HSE06 hybrid DFT run on 4H-SiC, complex formed by a vanadium substitutional on silicon and a hydrogen interstitial defect, 4H polytype, charge -2, spin 1, on the quasi-cubic site of Si, about Cs symmetry, nucleus: C with 3 Si at 1.82 to 1.84 Å and 1 V at 2.07 Å, 2.07 Å from the atom with the most spin finished: principal ¹³C hyperfine coupling constant of smallest magnitude = -11.6 MHz, intermediate-magnitude principal value of the ¹³C hyperfine tensor = -12.3 MHz, principal ¹³C hyperfine coupling constant of largest magnitude = -13.1 MHz, core-polarization contribution to the ¹³C isotropic hyperfine coupling constant = 1.45 MHz